Cu2HgPbS4 [I-42m] (at p = 3 GPa) was studied in GGA-PBEsol, where its density of states within about 0.2 eV of the Fermi level equals 0.249 states/eV per atom.

Within HSE, BaMgSb [I4/mmm] is found to have a density of states within about 0.2 eV of the Fermi level of 0.110 states/eV per atom, a shear modulus (Hill average) of 23.55 GPa, a Young's modulus (Hill average) of 57.27 GPa, an elastic constant C11 of 64.64 GPa, an elastic constant C12 of 34.00 GPa and an elastic constant C13 of 11.58 GPa.